Simulation summary

r2SCAN gives Y2O2Se (I4/mmm) an incompressibility of 91 GPa.
r2SCAN gives ZrMo₆S₈ (#2) an incompressibility of 67 GPa.
r2SCAN gives KZnGa₂P₃ (#40) an incompressibility of 63 GPa.
r2SCAN predicts that wurtzite AgBr has an incompressibility of 32 GPa. Experimentally, AgBr (rock salt, Fm-3m) has a bulk modulus of 40.5 GPa (single crystal, 300 K, adiabatic, from single-crystal elastic constants, ultrasonic pulse).